Simulation summary

r2SCAN+U predicts that Mn3GaO6 (Ia-3) has a shear modulus of 87 GPa and a Young's modulus of 226 GPa.
r2SCAN predicts that monoclinic CrCoNiCuH₄ (Cm, monoclinic) has a shear modulus of 51 GPa and a Young's modulus of 137 GPa.
r2SCAN gives rhombohedral RbPO₃ (R3m, rhombohedral) a shear modulus of 6 GPa and a Young's modulus of 16 GPa.
r2SCAN+D4 gives trigonal PoTe₂ (P3̄m1, trigonal) a shear modulus of 14 GPa and a Young's modulus of 36 GPa.
r2SCAN predicts that KNaTi2Te4 (P-3m1) has a shear modulus of 22 GPa and a Young's modulus of 54 GPa.
r2SCAN+U predicts that orthorhombic LuCuO₃ (lutetium copper oxide) (Pbcm, orthorhombic) has a shear modulus of 69 GPa and a Young's modulus of 179 GPa.
r2SCAN predicts that tetragonal Fe-Co-Pd-Be compound FeCoPd₄Be₆ (P4/mmm, tetragonal) has a shear modulus of 93 GPa and a Young's modulus of 236 GPa.
r2SCAN+rVV10 predicts that rhombohedral NaAlGe₂Se₂ (R3m, rhombohedral) has a shear modulus of 14 GPa and a Young's modulus of 37 GPa.
r2SCAN gives tetragonal ClF₅ (I4, tetragonal) a shear modulus of 3 GPa and a Young's modulus of 8 GPa.
r2SCAN gives Hf3ZrCrFeAl6 (Pm) a shear modulus of 97 GPa and a Young's modulus of 232 GPa.
r2SCAN+U+rVV10 predicts that orthorhombic CuZnVO₄ (copper zinc vanadium oxide) (I2₁2₁2₁, orthorhombic) has a shear modulus of 22 GPa and a Young's modulus of 62 GPa.
r2SCAN gives triclinic Mg₂TiNbO₅N (P1̄, triclinic) a shear modulus of 88 GPa and a Young's modulus of 225 GPa.